DFT results

PBE predicts that a neutral As vacancy (V_As) in Al1 As1 Ga2 P2 in P3m1 (supercell of 24 atoms) (remark: doubtful: the moment doesn't fit the electron count, so bands are partly filled on this k-mesh) has a total spin moment ms of the cell of 0.791 μ_B and a maximum site-projected spin moment of 0.073 μ_B.